First-principles data

At the GGA-PBE level, YIrGa (Pnma, #62) shows a volume per atom of 19.3 Å3/atom.